First-principles data

Al2B2Na2O7 [P-31c, no. 163]
functional: r²SCAN
calculated energy band gap: 5.03 eV

GePd5Sb [P4/mmm, no. 123]
functional: r2SCAN+rVV10
shear modulus μ: 52 GPa
Young's modulus: 142 GPa

chalcopyrite AlCuS2 [I-42d, no. 122], (110)-oriented surface, atoms: as cut
functional: HSE06, as a correction to r2SCAN+rVV10
HSE06 ionization potential: 5.43 eV
electron affinity χ calculated with HSE06: 2.29 eV

CFe2SiTh [Cmcm, no. 63], (132)-oriented surface
functional: r2SCAN+rVV10
vacuum work function: 3.45 eV

CsI4Y [C2/c, no. 15]
functional: r2SCAN+rVV10
V/N: 57.4 Å3/atom

Ba3NSb [Pnma, no. 62]
functional: r²SCAN
magnetic moment: 0.00 Bohr magnetons per atom

Cu2RuY3 [P-3m1, no. 164], (11-20)-oriented surface, slab: large
functional: r²SCAN
E_ad of Cl using r²SCAN: -2.94 eV
r²SCAN adsorption energy of OH: -2.38 eV
r²SCAN adsorption energy difference ΔE_Cl − ΔE_OH: -0.552 eV

MoReV2 [Fm-3m, no. 225], (210)-oriented surface
functional: r²SCAN
specific surface energy: 3.56 J m-2

B20 GaPt, (210)-oriented surface
functional: r²SCAN
specific surface energy: 1.30 J m-2

Au2HgS3SeSn [Cm, no. 8]
functional: r2SCAN+rVV10
mass density: 7.46 g/cc
ΔE vs. competing phases: 134 meV/atom
cohesion energy: 3.12 eV atom⁻¹

DyAg2In [Fm-3m], neutral In vacancy
functional: r²SCAN
remark: 4f moments left out
total magnetic moment change ΔM upon vacancy formation: 0.00 μB

chalcopyrite MgP2Sn, (110)-oriented surface
functional: r2SCAN+rVV10
ionization energy: 5.69 eV

Mg11Cd4SnTe16 [I-42m]
functional: DD-r2SCANH with spin-orbit coupling
calculated energy band gap: 2.05 eV

CHfNZr [R3m, no. 160]
functional: r²SCAN
calculated energy band gap: 0.00 eV

OSe3Te [P1, no. 1]
functional: r2SCAN+rVV10
static dielectric constant for point-charge screening: 18.0

BaNb7O9 [P4/mmm]
functional: r²SCAN
bulk modulus B_0: 216 GPa